Computed values

GaN(10-10) slab whose top Ga atoms each carry one OH and whose top N atoms each carry one H, recoil ejection of NH from the surface, kick along the outward normal to the group NH as a whole, which has 3 N-Ga bonds to the surface and whose N lies 2.22 Å below the highest atom, 0.99 nm² cell at 0 K, one trajectory after a recoil of 8.318 eV
functional: r2SCAN molecular dynamics
perpendicular kinetic energy E⊥ of NH at 5.36 fs: 6.76 eV
perpendicular kinetic energy E⊥ of NH at 11.88 fs: 3.40 eV
perpendicular kinetic energy E⊥ of NH at 20.65 fs: 1.22 eV
perpendicular kinetic energy E⊥ of NH at 36.99 fs: 0.63 eV
perpendicular kinetic energy E⊥ of NH at 55.36 fs: 0.42 eV
perpendicular kinetic energy E⊥ of NH at 80.17 fs: 0.26 eV

boundary diffusion of Ta in hcp Ru along the (10-12)[1-210] symmetric tilt boundary
functional: RPBE
remark: the same calculation in r2SCAN missed its lab check
energy of Ta in the substitutional position above its ground-state configuration there: 0.00 eV
energy difference between the substitutional Ta–vacancy pair on Ru sites and the most stable state of Ta there: 1.39 eV

Si(100)-(2×1), with one OH and one H on each dimer, and every OH on the same side of the row, band of the bend of OH bonded to Si (one mode per cell) at the reacting site after the step O-H* + Hf(NEtMe)4 → O-Hf(NEtMe)3* + HNEtMe, 1.2 nm² cell
functional: rev-vdW-DF2
remark: not checked against measurements; the product may have lower forms
infrared intensity I⊥ (per cell, field perpendicular to the surface plane): 15 km/mol

a bilayer of ZrSSe (Se-Zr-S from the bottom) on SnSe2 in AbC CaB stacking, sites lettered from the bottom, anions in capitals, strained to a common lattice
functional: LDA
remark: not checked against measurements
ΔE relative to AbC AbC stacking: 90.88 meV per unit cell
perpendicular distance between facing atomic planes of neighbouring layers: 3.530 Å
electrostatic potential of the top vacuum region relative to the bottom one: -92.7 mV

Ce:ZrO2 in the antipolar Pbca phase, 12.5 cation% Ce, clamped to the polar phase's (001) plane at +2% biaxial strain, in its own lowest orientation, one quasi-random Zr28Ce4O64 cell
functional: HSE06 on r2SCAN+rVV10 geometries
remark: not checked against measurements
HOMO offset relative to the polar Pca2_1 film, with levels aligned at the anions: -0.10 eV
anion-aligned conduction band edge, with the polar Pca21 film's conduction band edge as zero: 0.02 eV

bulk diffusion of Au in Rh
functional: PBEsol
remark: the same calculation in r2SCAN missed its lab check
energy of Au in the substitutional position above its ground-state configuration there: 0.00 eV
energy difference between the substitutional Au–vacancy pair on Rh sites and the most stable state of Au there: 1.79 eV

P63mc phase of InN incorporating 2.0×10²¹ S atoms per cm³ in place of 6.25% of its N atoms, periodic array of neutral dopants, at the undoped r2SCAN lattice, no spin-orbit coupling
functional: TASK on r2SCAN geometries
remark: the same calculation in HSE06 missed its lab check
calculated dopant-induced band-gap change ΔEg between host-derived band edges: -0.009 eV

amorphous In-Zn oxide (In:Zn = 5:1), O atom (bonded to 4 In at 2.15 to 2.24 Å), defect-free, quenched sample 4
functional: r2SCAN with semicore states
remark: such values missed their lab check; a learned potential made the glass
nuclear quadrupole coupling constant C_Q of ¹⁷O: 1.25 MHz

a-MgAl2O4, reaction Mg-O + HF → Mg-F + H-O of one molecule with one Mg-O bond, lowest found in a search over such bonds
functional: rev-vdW-DF2 on r2SCAN+rVV10 geometries
remark: barely checked against measurements; a learned potential made the glass; probably about 0.2 eV too low, to judge by coupled cluster on molecules; the search is unsure in glasses with a metal; the molecule may have easier ways to react; the attacked bond doesn't fully break
TS energy (relative to the isolated molecule and bare glass): -0.36 eV

SiH2(NEt2)2 adsorbed on Ge(100)-(2×1), with one OH and one H on each dimer, and every OH on the same side of the row, coverage 0.39 per nm², reacted: split into SiC8H22N2O (with OH from the surface, unbound) and H (on Ge), 1 Si-H bond opened
functional: r2SCAN+rVV10
remark: not checked against measurements; other products may be lower
reactive adsorption energy relative to the gas-phase molecule (negative = exothermic): -1.85 eV

sapphire (aluminum(III) oxide), rhenium on the aluminum site, net spin 0 μB at charge +4 and 1 μB at charge +3
functional: HISS
remark: an unsure charge correction; such values missed their lab check
E(q = +4, Req of q = +3) − E(q = +4, Req of q = +4): 1.21 eV
HR factor, q = +4, starting at the q = +3 geometry: 16
effective harmonic phonon energy of the q = +4 potential energy curve in the +4/+3 configuration coordinate diagram: 68 meV
E(q = +3, Req of q = +4) − E(q = +3, Req of q = +3): 1.23 eV
HR factor, q = +3, starting at the q = +4 geometry: 16
effective harmonic phonon energy of the q = +3 potential energy curve in the +4/+3 configuration coordinate diagram: 68 meV

alpha-quartz silicon(IV) oxide (space group No. 154), complex formed by fluorine on the oxygen site and sulfur on the oxygen site, charge 0, spin 1/2, about C1 symmetry, nucleus: O with 2 Si at 1.62 to 1.64 Å, 1.64 Å from the atom with the most spin
functional: HSE06
remark: this charge is never the stable one
PAW-sphere p spin population of the atom: 0.046 electrons